{"formula": "Ti4C2O", "sg": "C2/m", "case": "(001) surface, 9.2 Å film", "xc": "BEEF-vdW", "WF [eV]": 4.6}
{"formula": "Ca3PdZn8 (100)", "sg": "No. 12", "case": "4.4 Å thick", "xc": "EV93", "mean density of states in a window of roughly ±0.2 eV centred on EF [states/eV per atom]": 0.561}
{"formula": "LaFe2AlO6 (100)", "sg": "No. 44", "case": "8.4 Å thick", "xc": "HSE03", "remark": "doubtful: it includes the strain energy of another functional's geometry", "surface energy [J/m2]": 1.1}
{"formula": "MnZnSnSe4", "sg": "Imma", "case": "neutral Zn vacancy, 28-atom cell", "xc": "DFT-HSE06", "mean density of states in a window of roughly ±0.4 eV centred on EF [states/eV per atom]": 0.150, "spin polarization P close to the Fermi level [%]": 90.81, "total spin magnetic moment of the cell [Bohr magnetons]": 17.95, "maximum atom-resolved spin moment [Bohr magnetons]": 4.482}
{"formula": "cubic spinel cadmium indate", "case": "neutral interstitial Zn atom, vs. pure elements, 28 atoms/cell", "xc": "DFT-HSE06", "remark": "doubtful: it includes the strain energy of another functional's geometry", "formation energy E_f [eV]": 3.5}
{"formula": "Ga3Al2NP4 (010)", "sg": "No. 8", "case": "3.7 Å thick", "xc": "DFT-r2SCAN", "CBM depth below vacuum [eV]": 3.5}
{"formula": "Ca3Pd2Ag (110)", "sg": "No. 123", "case": "10.0 Å thick", "xc": "DFT (LDA)", "mean density of states in a window of roughly ±0.2 eV centred on EF [states/eV per atom]": 0.316}
{"formula": "Ta5W3", "sg": "No. 155", "xc": "PET-MAD-S 1.6 (machine-learned potential)", "bulk modulus K [GPa]": 191}
{"formula": "Mg6In2N", "sg": "Fm-3m", "case": "neutral In vacancy, 72-atom cell, from the pure elements", "xc": "PET-OMAD-S (machine-learned potential)", "formation energy E_f [eV]": 0.9}
{"formula": "Hf2Au3Cu (110)", "sg": "No. 99", "case": "9.8 Å thick", "xc": "DFT-PBEsol", "WF [eV]": 4.5}
{"formula": "V2Si2O7", "sg": "Fd-3m", "case": "S substituting for O (next to 4 V), 1 in 28", "xc": "DFT-PBEsol", "total spin magnetic moment of the cell [Bohr magnetons]": 16, "maximum atom-resolved spin moment [Bohr magnetons]": 1.664}
{"formula": "Tl2InTiCl6", "sg": "No. 148", "case": "Mn substitutional on Ti, 1 out of 4", "xc": "DFT-r2SCAN", "a-axis lattice constant [Å]": 7.884, "cell length c [Å]": 16.47, "⟨d⟩ from the doped site to its 6 NNs [Å]": 2.522, "per-atom volume change ΔV/V0 [%]": 0.473}
{"formula": "CaCu3O4", "sg": "Cmmm", "xc": "DFT-HSE06", "remark": "doubtful", "calculated widest DOS gap near the Fermi level EF [eV]": 2.597, "calculated energy gap between occupied and unoccupied states [eV]": 2.597, "maximum atom-resolved spin moment [Bohr magnetons]": 0.650}
{"formula": "RbAg3Te2", "sg": "No. 164", "case": "neutral Te vacancy defect, vs. pure elements, 36 atoms/cell", "xc": "r2SCAN+rVV10", "remark": "doubtful: it includes the strain energy of another functional's geometry", "formation energy E_f [eV]": 2.5}
{"formula": "Zr2WPdSi4", "sg": "No. 6", "xc": "DFT-r2SCAN", "calculated bandgap [eV]": 0.0}
{"formula": "PtAg5", "sg": "No. 189", "xc": "DFT-HSE06", "mean density of states in a window of roughly ±0.2 eV centred on EF [states/eV per atom]": 0.234}
{"formula": "Ba2In3Bi2", "sg": "No. 12", "xc": "DFT-PBEsol", "remark": "without LO-TO splitting", "ω_max(Γ) [cm^-1]": 132}
{"formula": "CdSn4Te5", "sg": "No. 79", "xc": "HSE12s", "calculated bandgap [eV]": 0.0}
{"formula": "Zr6S3Se8Cl", "case": "2D slab, pair in the far arrangement", "xc": "GFN1-xTB (tight binding)", "calculated widest DOS gap near the Fermi level EF [eV]": 0.931, "calculated energy gap between occupied and unoccupied states [eV]": 0.000}
{"formula": "Sb4O2S2TeSe", "sg": "No. 8", "xc": "r2SCAN+D3(BJ)", "Voigt–Reuss–Hill shear modulus [GPa]": 18.37, "Young's modulus E in the Hill approximation [GPa]": 45.03, "alloy formation enthalpy from the C2/m parent compounds Sb2OSSe and Sb2OSTe [meV atom⁻¹]": 2.778, "ν_VRH": 0.226}
{"formula": "Co7Pd3", "sg": "No. 187", "xc": "MACE-MPA-0 (machine-learned potential)", "ΔEf [eV per atom]": 0.1}
{"formula": "Mg6Ir2Rh", "sg": "No. 164", "xc": "DFT-PBEsol", "average volume per atom [Å^3/atom]": 16}
{"formula": "In4GaAs2Sb3 (010)", "sg": "No. 44", "case": "8.9 Å thick", "xc": "HISS", "remark": "doubtful: it includes the strain energy of another functional's geometry", "surface energy [J/m2]": 0.5}
{"formula": "V2Rh9Al", "sg": "P4/mmm", "case": "In substituting for Al, 1 in 4", "xc": "r2SCAN+SOC", "substitution energy E_sub [eV]": 1.2}